Calculated properties

crystal & case & theory & remark & ¹⁷O quadrupole coupling constant (C_Q) [MHz] \\
\hline
amorphous InGaZnO$_4$ & O atom (bonded to 1 In, 1 Ga and 2 Zn; 3.07 Å from the defect) at interstitial H (charge -1; as H on metal; nearest metals In at 1.9 Å, Ga at 2.0 Å, Zn at 2.6 Å, Ga at 3.1 Å and Zn at 3.4 Å) & LAK on r²SCAN geometries & such values missed their lab check; a learned potential made the glass; usually not the lowest form at this charge & 2.57 \\